Simulation summary

Within PET-OMat-S (machine-learned potential), Ta5W4Mo in P4/mmm is found to have a VRH shear modulus G of 64.82 GPa, a polycrystalline Young's modulus (Hill) of 178.0 GPa, a C11 of 340.1 GPa, a C12 of 180.7 GPa, a C13 of 180.4 GPa and a C33 of 339.3 GPa.

Within PET-OMat-S (machine-learned potential), Ti3Co2Cu2Al in Pmm2 is found to have a VRH shear modulus G of 41.55 GPa, a polycrystalline Young's modulus (Hill) of 112.8 GPa, a Hill-averaged Poisson ratio of 0.357, a longitudinal acoustic velocity (polycrystalline average) of 5.436 km/s, a speed of sound (shear waves, polycrystal) of 2.564 km/s and an elastic-constant Debye temperature TD of 359.5 K.

MgSnSb2O8 in C2/m was studied in MACE-MPA-0+D3(BJ) (machine-learned potential), where its VRH shear modulus G equals 33.48 GPa, its polycrystalline Young's modulus (Hill) equals 86.98 GPa, its Hill-averaged Poisson ratio equals 0.299, its longitudinal acoustic velocity (polycrystalline average) equals 4.702 km/s, its speed of sound (shear waves, polycrystal) equals 2.518 km/s and its elastic-constant Debye temperature TD equals 351.8 K.

Within PET-OMat-S (machine-learned potential), Co2Pd2Pt in I4mm is found to have a VRH shear modulus G of 74.09 GPa, a polycrystalline Young's modulus (Hill) of 196.1 GPa, a C11 of 319.6 GPa, a C12 of 96.30 GPa, a C13 of 149.6 GPa and a C33 of 237.6 GPa.

InGa3P3Sb in P3m1 (on the lattice of InGa3As3Sb) was studied in PET-OMAD-S (machine-learned potential), where its VRH shear modulus G equals 31.86 GPa, its polycrystalline Young's modulus (Hill) equals 76.76 GPa, its C11 equals 86.64 GPa, its C12 equals 27.00 GPa, its C13 equals 13.57 GPa and its C33 equals 108.8 GPa.

Hg6SSe2Te3 in Pmm2 was studied in N12, where its VRH shear modulus G equals 13.91 GPa, its polycrystalline Young's modulus (Hill) equals 37.58 GPa, its Hill-averaged Poisson ratio equals 0.350, its longitudinal acoustic velocity (polycrystalline average) equals 2.795 km/s, its speed of sound (shear waves, polycrystal) equals 1.341 km/s and its elastic-constant Debye temperature TD equals 141.7 K.

Ni2AuAgSb4 in P2/m was studied in PET-OMat-S (machine-learned potential), where its VRH shear modulus G equals 28.81 GPa, its polycrystalline Young's modulus (Hill) equals 77.92 GPa, its Hill-averaged Poisson ratio equals 0.352, its longitudinal acoustic velocity (polycrystalline average) equals 3.741 km/s, its speed of sound (shear waves, polycrystal) equals 1.787 km/s and its elastic-constant Debye temperature TD equals 217.2 K.

MoW6Al in R-3m was studied in PET-OMat-S (machine-learned potential), where its VRH shear modulus G equals 106.6 GPa, its polycrystalline Young's modulus (Hill) equals 281.6 GPa, its C11 equals 421.5 GPa, its C12 equals 195.8 GPa, its C13 equals 169.0 GPa and its C33 equals 443.8 GPa.

Within SevenNet-l3i5 (machine-learned potential), GdCoC2 in Cc is found to have a VRH shear modulus G of 62.74 GPa, a polycrystalline Young's modulus (Hill) of 166.0 GPa, a Hill-averaged Poisson ratio of 0.323, a longitudinal acoustic velocity (polycrystalline average) of 5.472 km/s, a speed of sound (shear waves, polycrystal) of 2.797 km/s and an elastic-constant Debye temperature TD of 402.7 K.

Rb2SrCdBi2 in P-4m2 was studied in PET-OMAD-S (machine-learned potential), where its VRH shear modulus G equals 9.17 GPa, its polycrystalline Young's modulus (Hill) equals 23.26 GPa, its C11 equals 31.02 GPa, its C12 equals 11.22 GPa, its C13 equals 10.12 GPa and its C33 equals 26.05 GPa.

V5IrSi2 in P-4m2 was studied in PET-OMat-S (machine-learned potential), where its VRH shear modulus G equals 114.9 GPa, its polycrystalline Young's modulus (Hill) equals 291.3 GPa, its C11 equals 346.4 GPa, its C12 equals 164.1 GPa, its C13 equals 97.93 GPa and its C33 equals 465.9 GPa.

Fe3CoPt4 in P4/mmm was studied in EAM (force field), where its VRH shear modulus G equals 59.62 GPa, its polycrystalline Young's modulus (Hill) equals 163.9 GPa, its C11 equals 325.5 GPa, its C12 equals 148.5 GPa, its C13 equals 198.0 GPa and its C33 equals 234.7 GPa.

Pb4S3 in R-3m was studied in PET-OMat-S (machine-learned potential), where its VRH shear modulus G equals 10.70 GPa, its polycrystalline Young's modulus (Hill) equals 29.30 GPa, its C11 equals 46.66 GPa, its C12 equals 26.24 GPa, its C13 equals 35.97 GPa and its C33 equals 54.94 GPa.

Ni5Si2 in C2/c was studied in MACE-MPA-0 (machine-learned potential), where its VRH shear modulus G equals 32.06 GPa, its polycrystalline Young's modulus (Hill) equals 91.00 GPa, its Hill-averaged Poisson ratio equals 0.419, its longitudinal acoustic velocity (polycrystalline average) equals 5.554 km/s, its speed of sound (shear waves, polycrystal) equals 2.072 km/s and its elastic-constant Debye temperature TD equals 313.8 K.

ScPtAu2 in P4/mmm was studied in SevenNet-0 (machine-learned potential), where its VRH shear modulus G equals 23.28 GPa, its polycrystalline Young's modulus (Hill) equals 66.27 GPa, its C11 equals 169.6 GPa, its C12 equals 139.2 GPa, its C13 equals 122.3 GPa and its C33 equals 183.8 GPa.

Ga2InP2As in Pmm2 was studied in PET-MAD-S 1.6 (machine-learned potential), where its VRH shear modulus G equals 39.49 GPa, its polycrystalline Young's modulus (Hill) equals 99.31 GPa, its Hill-averaged Poisson ratio equals 0.257, its Vickers hardness predicted by an empirical model equals 5.963 GPa, its longitudinal acoustic velocity (polycrystalline average) equals 5.050 km/s and its speed of sound (shear waves, polycrystal) equals 2.887 km/s.